Calculated properties

Ce2ThO6 (space group I4/mmm) by r²SCAN → ΔH_f -3.87 eV atom⁻¹
BaTa2V2O11 (space group R-3m) by r²SCAN → ΔH_f -2.99 eV atom⁻¹
RbBe2F5 (space group P321) by r²SCAN → ΔH_f -3.43 eV atom⁻¹
NaInGeO4 (space group Pnma) by r²SCAN+rVV10 → ΔH_f -1.97 eV atom⁻¹
Pd3Tl (space group I4/mmm) by GGA-PBE → ΔH_f -0.20 eV atom⁻¹
MgCd2I6 (space group P-31m) by r²SCAN+rVV10 → ΔH_f -0.88 eV atom⁻¹
YZnAsO (space group P4/nmm) by r²SCAN+rVV10 → ΔH_f -2.06 eV atom⁻¹
V2MoB6 (space group P6/mmm) by r²SCAN → ΔH_f -0.60 eV atom⁻¹
BaAl2 (space group Fd-3m) by GGA-PBE → ΔH_f -0.22 eV atom⁻¹
ThRh2 (space group P63/mmc) by GGA-PBE → ΔH_f -0.80 eV atom⁻¹
NaCl-type ThGe by GGA-PBE → ΔH_f -0.77 eV atom⁻¹
CaPt (space group Pm-3m), spin-unpolarized by r²SCAN+rVV10 → ΔH_f -0.89 eV atom⁻¹
RaZnOTe (space group Cmcm) by r²SCAN → ΔH_f -1.72 eV atom⁻¹
K2CdSiO4 (space group P21) by r²SCAN → ΔH_f -2.22 eV atom⁻¹
NiCu3As2 (space group P4mm) by r²SCAN → ΔH_f 0.00 eV atom⁻¹
LaPdSb (space group P6_3mc) by r²SCAN+rVV10 → ΔH_f -1.26 eV atom⁻¹